At the OFR2 level, Al8As4Bi6GaIn in Pm (remark: doubtful: it includes the strain energy of another functional's geometry) shows an E_form of -0.13 eV per atom.

According to r2SCAN meta-GGA, Al3NbPt3Ti in Pmm2 has an E_form of -0.71 eV per atom.

At the DFT-LDA level, GeSc2Te4 in R-3m shows an E_form of -0.29 eV per atom.

At the r2SCAN meta-GGA level, BiLa2O4Te2Y in Amm2 shows an E_form of -2.72 eV per atom.

At the MACE-MPA-0 (machine-learned potential) level, LiMgNiPb in F-43m shows an E_form of -0.18 eV per atom.

According to MACE-MPA-0 (machine-learned potential), Pt4Sc5Zn in P4/mmm has an E_form of -1.07 eV per atom.

At the DFT (PBEsol) level, Co4Ge3Nb4Si in P-43m shows an E_form of -0.61 eV per atom.

According to DFT (PBEsol), Ag2Se3 in Fdd2 has an E_form of 0.04 eV per atom.

According to AM05, LuN2Zr in P4/mmm has an E_form of -2.09 eV per atom.

At the r2SCAN+D3(BJ) level, AsS2 in P-3m1 shows an E_form of -0.04 eV per atom.

At the rVV10 level, C10H4O2Se4 in P-1 (remark: doubtful: the cell isn't fully relaxed) shows an E_form of -0.11 eV per atom.

According to revTPSS, Tl4Se5Te in I4/m (remark: doubtful: it includes the strain energy of another functional's geometry) has an E_form of -0.20 eV per atom.

At the HSE06 hybrid DFT level, KAl2TaO6 in R-3 shows an E_form of -2.72 eV per atom.

According to r2SCAN+rVV10, MnS2Se4Ta2 in P3m1 has an E_form of -0.81 eV per atom.

At the MS1 level, Ti4SiC5 in R3m (remark: doubtful: it includes the strain energy of another functional's geometry) shows an E_form of 0.25 eV per atom.

According to PET-OMat-S (machine-learned potential), C2Sc in C2/m has an E_form of -0.33 eV per atom.